formula & space group & theory & remark & total magnetic moment per atom [Bohr magnetons per atom] \\
\hline
Bi8Ni7FeY8 & F-43m, #216 & DFT (r2SCAN) & the magnetic order is undecided & 0.1 \\